Mo on Ga's site in wurtzite GaN (space group P63mc) (in its lowest form at each charge) was studied in hybrid DFT (HSE06) (remark: not checked against measurements), where its relaxation volume at charge +1, Fermi level at the top of the valence band equals 4.7 Å3, its relaxation volume for q = +1, E_F at the CBM equals 10.8 Å3, its gradient of formation energy against tensile biaxial strain, (001) plane, charge +1, p-type limit (E_F at VBM) equals -143 meV/% and its dE^f/dε under [100] uniaxial tension, charge state +1, E_F = E_V equals -48 meV/%.

The point defect Mn(i) in cubic indium oxide (at the energy minimum of the migration path) was studied in DFT (r2SCAN) (remark: not checked against measurements), where its relaxation volume at charge +2, Fermi level at the top of the valence band equals 10.6 Å3 and its relaxation volume for q = +2, E_F at the CBM equals 21.4 Å3.

Within DD-r2SCAN, the point defect As(O) in monoclinic hafnium oxide (space group P21/c, monoclinic) (energetically preferred configuration in each charge state) (remark: not checked against measurements) is found to have a relaxation volume at charge -1, Fermi level at the top of the valence band of 7.0 Å3, a relaxation volume for q = -1, E_F at the CBM of 5.8 Å3, a gradient of formation energy against tensile biaxial strain, (001) plane, charge -1, p-type limit (E_F at VBM) of -406 meV/% and a dE^f/dε under [100] uniaxial tension, charge state -1, E_F = E_V of -72 meV/%.

The point defect F(i) in Ru (ruthenium) (space group P63/mmc, hexagonal) was studied in DFT (r2SCAN), where its relaxation volume in a 216-site supercell equals 14.1 Å3, its minimum interatomic distance between the defect atom and Ru equals 1.94 Å and its Bader charge of the F defect atom equals -0.70 e.

Within DFT (r2SCAN), the point defect W(i) in zircon-type hafnium silicate (at the energy minimum of the migration path) (remark: not checked against measurements) is found to have a relaxation volume at charge +2, Fermi level at the top of the valence band of 13.4 Å3 and a relaxation volume for q = +2, E_F at the CBM of 21.3 Å3.

Within hybrid DFT (HSE06), interstitial Si in 4H-SiC (space group P63mc) (in its lowest form at each charge) (remark: not checked against measurements) is found to have a relaxation volume ΔV_rel of the 0 charge state of 15.1 Å3, a dE_f/dε for biaxial strain in the (001) plane, tension positive, q = 0 of -247 meV/%, a strain sensitivity of the defect formation energy under [100] uniaxial tensile stress, signed minimum over orientations (q = 0) of -138 meV/% and a rate of change of the formation energy with uniaxial-stress tensile strain along [100], q = 0, highest value over orientations of -18 meV/%.

Within DFT (r2SCAN), the point defect Bi(Zr) in monoclinic zirconia (space group P21/c, monoclinic) (energetically preferred configuration in each charge state) (remark: not checked against measurements) is found to have a relaxation volume at charge -1, Fermi level at the top of the valence band of 12.0 Å3, a relaxation volume for q = -1, E_F at the CBM of 11.9 Å3, a gradient of formation energy against tensile biaxial strain, (001) plane, charge -1, p-type limit (E_F at VBM) of -206 meV/% and a dE^f/dε under [100] uniaxial tension, charge state -1, E_F = E_V of -93 meV/%.

Within DD-r2SCAN, interstitial Ag in InGaZnO4 (space group P2/m) (with its cations ordered, in the lowest form on its migration path) (remark: a rival form or path lies close; not checked against measurements) is found to have a relaxation volume at charge +1, Fermi level at the top of the valence band of 22.3 Å3 and a relaxation volume for q = +1, E_F at the CBM of 25.9 Å3.

Within DFT (r2SCAN), the point defect Cl(O) in alpha-alumina (energetically preferred configuration in each charge state) (remark: not checked against measurements) is found to have a relaxation volume at charge +1, Fermi level at the top of the valence band of 11.7 Å3, a relaxation volume for q = +1, E_F at the CBM of 19.7 Å3, a gradient of formation energy against tensile biaxial strain, (001) plane, charge +1, p-type limit (E_F at VBM) of -201 meV/%, a strain derivative of the defect formation energy for uniaxial stress along [100] (tensile strain positive), charge state +1, E_F at the VBM, minimum over defect orientations of -88 meV/% and a max ∂E_form/∂ε for [100] uniaxial stress, tension positive, maximum taken over orientations, charge state q = +1, ε_F = VBM of -63 meV/%.

Within DFT (r2SCAN), the point defect Ag(Al) in theta-copper dialuminide (space group I4/mcm, tetragonal) (remark: not checked against measurements) is found to have a relaxation volume ΔV_rel of 1.7 Å3, a slope of the defect formation energy versus biaxial strain in the (001) plane (tensile positive) of -59 meV/% and a strain derivative of the defect formation energy under uniaxial tension along [100] of -19 meV/%.

Within DFT (r2SCAN), the point defect Ru(Al) in AlN (aluminum nitride) (energetically preferred configuration in each charge state) (remark: not checked against measurements) is found to have a relaxation volume ΔV_rel of the 0 charge state of 4.6 Å3, a dE_f/dε for biaxial strain in the (001) plane, tension positive, q = 0 of -181 meV/%, a strain sensitivity of the defect formation energy under [100] uniaxial tensile stress, signed minimum over orientations (q = 0) of -82 meV/% and a rate of change of the formation energy with uniaxial-stress tensile strain along [100], q = 0, highest value over orientations of -29 meV/%.

The point defect Zr(Ni) in CsCl-type nickel monoaluminide was studied in RPBE (remark: not checked against measurements), where its relaxation volume ΔV_rel equals 17.5 Å3, its slope of the defect formation energy versus biaxial strain in the (001) plane (tensile positive) equals -112 meV/% and its strain derivative of the defect formation energy under uniaxial tension along [100] equals -34 meV/%.